Calculated properties

1. gas-phase ligand-exchange reaction TiHCl3 + SiH4 → TiH2Cl2 + SiH3Cl: CCSD(T)//ωB97X-D3(BJ) (remark: not checked against measurements; the saddle lies below the separated products; its basis overbinds saddles with such heavy atoms, so the barrier is probably too low) activation enthalpy ΔH‡ at 298 K for the singlet pathway from isolated reactants 95.7 kJ mol⁻¹
2. gas-phase conversion of W(NH2)2F4 to W(NH2)3F3 via protonolysis by NH3 with release of HF: ωB97M-V//ωB97X-D3(BJ) (remark: this method missed its lab check on activation energies) activation enthalpy ΔH‡ at 298 K for the singlet pathway from isolated reactants 70.0 kJ mol⁻¹
3. the gas-phase ligand exchange Al(CH3)2Cl + SiH2I2 → Al(CH3)ClI + SiH2ICH3: PW6B95-D3(BJ)//ωB97X-D3(BJ) (remark: not checked against measurements) activation enthalpy ΔH‡ at 298 K for the singlet pathway from isolated reactants 66.1 kJ mol⁻¹
4. gas-phase conversion of SiCl3F to SiCl2F2 via protonolysis by HF with release of HCl: PBE0-D3(BJ)//ωB97X-D3(BJ) (remark: the same calculation in ωB97M-V missed its lab check on activation energies) activation enthalpy ΔH‡ at 298 K for the singlet pathway from isolated reactants 108.7 kJ mol⁻¹
5. the gas-phase protolysis AlCl3 + HBr → AlBrCl2 + HCl: PBE0-D3(BJ)//ωB97X-D3(BJ) (remark: the same calculation in ωB97M-V missed its lab check on activation energies; the saddle lies below the separated products) activation enthalpy ΔH‡ at 298 K for the singlet pathway from isolated reactants -28.4 kJ mol⁻¹
6. the gas-phase abstraction Sc(N(CH3)2)3 + CH3 → Sc(CH3NCH2)(N(CH3)2)2 + CH4: ωB97M-V//ωB97X-D3(BJ) (remark: this method missed its lab check on activation energies) enthalpic barrier at 298 K from infinitely separated reactants along the doublet reaction path 7.9 kJ mol⁻¹
7. gas-phase Ir(acac)(cod) + HCOOH → Ir(HCOO)(cod) + Hacac, Hacac: acetylacetone (enol), acac: acetylacetonate, cod: 1,5-cyclooctadiene: PBE0-D3(BJ)//ωB97X-D3(BJ) (remark: the same calculation in ωB97M-V missed its lab check on activation energies; the saddle lies below the separated products) activation enthalpy ΔH‡ at 298 K for the singlet pathway from isolated reactants -8.0 kJ mol⁻¹
8. gas-phase conversion of AlH(CH3)(OH) to AlH(OH)2 via protonolysis by H2O with release of CH4: PW6B95-D3(BJ)//ωB97X-D3(BJ) (remark: the same calculation in ωB97M-V missed its lab check on activation energies) activation enthalpy ΔH‡ at 298 K for the singlet pathway from isolated reactants -7.9 kJ mol⁻¹
9. gas-phase conversion of MoOCl4 to MoO(PH2)Cl3 via protonolysis by PH3 with release of HCl: CCSD(T)//ωB97X-D3(BJ) (remark: the same calculation in ωB97M-V missed its lab check on activation energies; its basis overbinds saddles with such heavy atoms, so the barrier is probably too low) activation enthalpy ΔH‡ at 298 K for the singlet pathway from isolated reactants 56.6 kJ mol⁻¹
10. the gas-phase protolysis TiCpCl3 + HI → TiCpCl2I + HCl: r²SCAN-D4//ωB97X-D3(BJ) (remark: the same calculation in ωB97M-V missed its lab check on activation energies) activation enthalpy ΔH‡ at 298 K for the singlet pathway from isolated reactants 53.2 kJ mol⁻¹
11. gas-phase ligand-exchange reaction IrCl(CO)3 + SiH2I2 → IrI(CO)3 + SiH2ClI: r²SCAN-D4//ωB97X-D3(BJ) (remark: not checked against measurements) activation enthalpy ΔH‡ at 298 K for the singlet pathway from isolated reactants 43.9 kJ mol⁻¹
12. gas-phase protolysis of dicarbonyl(cyclopentadienyl)rhodium(I) with CH3SH to Rh(CH3S)(CO)2 + CpH: r²SCAN-D4//ωB97X-D3(BJ) (remark: the same calculation in ωB97M-V missed its lab check on activation energies; the saddle lies below the separated products; part of the path wasn't followed, so the barrier may be higher) activation enthalpy ΔH‡ at 298 K for the singlet pathway from isolated reactants 42.7 kJ mol⁻¹
13. gas-phase abstraction Ni(Me-amd)2 + CH3 → Ni(CH3NC(CH3)NCH2)(Me-amd) + CH4, Me-amd: N,N'-dimethylacetamidinate: r²SCAN-D4//ωB97X-D3(BJ) (remark: the same calculation in ωB97M-V missed its lab check on activation energies) enthalpic barrier at 298 K from infinitely separated reactants along the doublet reaction path 11.0 kJ mol⁻¹
14. gas-phase conversion of Pt(CH3)I(CO)2 to PtI2(CO)2 via protonolysis by HI with release of CH4: r²SCAN-D4//ωB97X-D3(BJ) (remark: the same calculation in ωB97M-V missed its lab check on activation energies) activation enthalpy ΔH‡ at 298 K for the singlet pathway from isolated reactants 75.1 kJ mol⁻¹
15. gas-phase ligand-exchange reaction RhHCl2 + SiH4 → RhH2Cl + SiH3Cl: CCSD(T)//ωB97X-D3(BJ) (remark: not checked against measurements; a large T1 diagnostic; its basis overbinds saddles with such heavy atoms, so the barrier is probably too low) enthalpy barrier at 298 K with respect to the free reactants on the triplet potential energy surface 64.0 kJ mol⁻¹
16. gas-phase ligand-exchange reaction SiH2I2 + Al(C2H5)3 → SiH2ICH2CH3 + Al(C2H5)2I: ωB97M-V//ωB97X-D3(BJ) (remark: not checked against measurements) activation enthalpy ΔH‡ at 298 K for the singlet pathway from isolated reactants 49.6 kJ mol⁻¹
17. gas-phase ligand-exchange reaction WO(C2H5)F3 + Zn(C2H5)2 → WO(C2H5)2F2 + Zn(C2H5)F: PBE0-D3(BJ)//ωB97X-D3(BJ) (remark: not checked against measurements; the saddle lies below the separated products) activation enthalpy ΔH‡ at 298 K for the singlet pathway from isolated reactants -0.8 kJ mol⁻¹
18. gas-phase CH4 activation by Co(CH2CHCH2)(CO)2 through oxidative addition to yield CoH(CH2CHCH2)(CH3)(CO)2: CCSD(T)//ωB97X-D3(BJ) (remark: the same calculation in ωB97M-V missed its lab check on activation energies; a large T1 diagnostic; its basis overbinds saddles with such heavy atoms, so the barrier is probably too low) activation enthalpy ΔH‡ at 298 K for the singlet pathway from isolated reactants 102.6 kJ mol⁻¹
19. gas-phase conversion of SiH(CH3)2(OCH3) to SiH(CH3)(OCH3)2 via protonolysis by CH3OH with release of CH4: PBE0-D3(BJ)//ωB97X-D3(BJ) (remark: the same calculation in ωB97M-V missed its lab check on activation energies) activation enthalpy ΔH‡ at 298 K for the singlet pathway from isolated reactants 145.7 kJ mol⁻¹
20. the gas-phase silylation MnCp2 + SiH4 → Mn(SiH3)Cp + CpH: PW6B95-D3(BJ)//ωB97X-D3(BJ) (remark: not checked against measurements; a ground state's spin is unsure) activation enthalpy at 298 K (from separated reactants, sextet path) 132.2 kJ/mol
21. gas-phase HI activation by IrH(CO)3 through oxidative addition to yield IrH2I(CO)3: PBE0-D3(BJ)//ωB97X-D3(BJ) (remark: the same calculation in ωB97M-V missed its lab check on activation energies) activation enthalpy ΔH‡ at 298 K for the singlet pathway from isolated reactants -35.2 kJ mol⁻¹
22. gas-phase ligand-exchange reaction ZnCl2 + SiH2I2 → ZnClI + SiH2ClI: PW6B95-D3(BJ)//ωB97X-D3(BJ) (remark: not checked against measurements) activation enthalpy ΔH‡ at 298 K for the singlet pathway from isolated reactants 28.2 kJ mol⁻¹
23. the gas-phase abstraction SiH3N(CH3)2 + CF3 → SiH3N(CH2)(CH3) + CHF3: PW6B95-D3(BJ)//ωB97X-D3(BJ) (remark: the same calculation in ωB97M-V missed its lab check on activation energies) enthalpic barrier at 298 K from infinitely separated reactants along the doublet reaction path 7.7 kJ mol⁻¹
24. addition reaction RuO4 + GeH4 → RuO2(GeH3O)(OH) in the gas phase: r²SCAN-D4//ωB97X-D3(BJ) (remark: not checked against measurements) activation enthalpy ΔH‡ at 298 K for the singlet pathway from isolated reactants 15.8 kJ mol⁻¹
25. gas-phase ligand exchange Ti(N(CH3)2)2Cl2 + Al(CH3)3 → Ti(N(CH3)2)(CH3)Cl2 + Al(N(CH3)2)(CH3)2: PW6B95-D3(BJ)//ωB97X-D3(BJ) (remark: not checked against measurements; the saddle lies below the separated products) activation enthalpy ΔH‡ at 298 K for the singlet pathway from isolated reactants -4.0 kJ mol⁻¹
26. the gas-phase protolysis SiH3N(CH3)2 + HN(CH3)2 → SiH2(N(CH3)2)2 + H2: r²SCAN-D4//ωB97X-D3(BJ) (remark: the same calculation in ωB97M-V missed its lab check on activation energies) activation enthalpy ΔH‡ at 298 K for the singlet pathway from isolated reactants 103.0 kJ mol⁻¹
27. protolytic ligand substitution of InF3(g) with CH3C(O)OH(g) that produces In(CH3C(O)O)F2(g) and releases HF(g): PW6B95-D3(BJ)//ωB97X-D3(BJ) (remark: the same calculation in ωB97M-V missed its lab check on activation energies; the saddle lies below the separated products) activation enthalpy ΔH‡ at 298 K for the singlet pathway from isolated reactants -93.2 kJ mol⁻¹
28. SiH3N(CH3)2 + Si2Cl6 → SiH3SiCl3 + SiCl3N(CH3)2 (silylation, gas phase): PW6B95-D3(BJ)//ωB97X-D3(BJ) (remark: not checked against measurements) activation enthalpy ΔH‡ at 298 K for the singlet pathway from isolated reactants 102.4 kJ mol⁻¹
29. the gas-phase protolysis SiH(N(CH3)2)3 + CH3OH → Si(N(CH3)2)3(OCH3) + H2: PBE0-D3(BJ)//ωB97X-D3(BJ) (remark: the same calculation in ωB97M-V missed its lab check on activation energies) activation enthalpy ΔH‡ at 298 K for the singlet pathway from isolated reactants 118.3 kJ mol⁻¹
30. the gas-phase protolysis Ta(CH3O)2(CH3)Cl2 + CH3OH → Ta(CH3O)3Cl2 + CH4: ωB97M-V//ωB97X-D3(BJ) (remark: this method missed its lab check on activation energies) activation enthalpy ΔH‡ at 298 K for the singlet pathway from isolated reactants 1.7 kJ mol⁻¹
31. gas-phase H2S activation by MoCl4 through oxidative addition to yield MoH(SH)Cl4: PBE0-D3(BJ)//ωB97X-D3(BJ) (remark: the same calculation in ωB97M-V missed its lab check on activation energies) enthalpy barrier at 298 K with respect to the free reactants on the triplet potential energy surface 216.3 kJ mol⁻¹
32. gas-phase ligand exchange Mo((CH3)3CN)2Cl2 + SiH3N(CH3)2 → Mo((CH3)3CN)2(N(CH3)2)Cl + SiH3Cl: PW6B95-D3(BJ)//ωB97X-D3(BJ) (remark: not checked against measurements) activation enthalpy ΔH‡ at 298 K for the singlet pathway from isolated reactants 9.2 kJ mol⁻¹